Simulation summary

monoclinic Na<sub>2</sub>ZrSe<sub>3</sub> [C2/m], (010) face, 12.0 Å film / mBEEF / ionization potential: 6.12 eV
KH4F5 [I41/a] / PBEsol / lattice constant a: 6.276 Å / lattice constant c: 12.95 Å [experiment: a = 6.384, c = 13.227 Å (scheelite type, single crystal, single-crystal X-ray diffraction)]
monoclinic SrAgO<sub>2</sub> [C2/m], (110) face, 20.0 Å film / TASK / work function: 5.05 eV
monoclinic Ti<sub>3</sub>Sn<sub>12</sub>S<sub>15</sub>P<sub>2</sub>Se<sub>13</sub> [Cm], far pair / LDA / largest spin moment on one atom: 0.006 μB
monoclinic InGeS<sub>3</sub> [C2/m], two-dimensional (2D) nanosheet, 1 layer / MACE-MPA-0+D3(BJ) (machine-learned potential) / cleavage energy: 0.39 J/m²
monoclinic Au<sub>3</sub>Cu<sub>8</sub> [C2/m], neutral Au monovacancy (next to 12 Cu), 33-atom cell / vdW-DF2 / density of states within about 0.4 eV of the Fermi level: 0.294 states/eV per atom
monoclinic In<sub>4</sub>Se<sub>3</sub>S [Pm], neutral Se monovacancy (site 1 of 3), 32-atom cell, from the pure elements / r2SCAN+D3(BJ) / defect formation energy: 2.48 eV
Mo3Si4 [I4/mmm], neutral Mo vacancy (10-fold site), 35-atom cell, Si-rich / PBEsol / defect formation energy: 2.89 eV
triclinic Cu<sub>4</sub>Ge<sub>2</sub>Te<sub>3</sub>Se<sub>3</sub> [P1] / HLE16 / mean electron mass: 0.11 electron masses
orthorhombic Sr<sub>2</sub>Au [Pnnm], (001) face, 11.2 Å film / optB88-vdW / work function: 2.92 eV
cubic TiIrZnGa [F-43m], (110) face, 8.6 Å film / PBEsol / work function: 4.53 eV
orthorhombic Rb<sub>2</sub>Co<sub>2</sub>NiS<sub>4</sub> [Fmmm] / PBEsol+DMFT / largest lasting moment of a d shell in the paramagnet: 1.077 μB / largest instantaneous moment of a d shell: 1.533 μB